When CuCoAl (P-62m) is calculated with EAM (force field), the mean atomic volume is 13 A^3/atom.
We ran vdW-DF3-opt2 on the (100) Ga4AlN3P2 surface (C2) (3.8 Å film) (remark: doubtful: it includes the strain energy of another functional's geometry) and found that its surface formation energy is 1.6 J/m2.